compound, symmetry, system, theory, shortest H-Ti distance [Å], distance of H from the nearest ideal C site (a vacated one) [Å]
Ti2AlC, P63/mmc, "H trapped at a vacancy of C, H next to 6 Ti", r2SCAN, 2.18, 0.00